Computed values

compound, symmetry, method, result
Fe4GaBi, P-62m, DFT (r2SCAN), maximum local magnetic moment 2.73 Bohr magnetons; μ_0M_s 1.20 T; magnitude of the spin polarisation of the Fermi-level density of states 45 %
Ti6Al4N3 (0001), "R-3m, #166", DFT (r2SCAN), vacuum work function 4.01 eV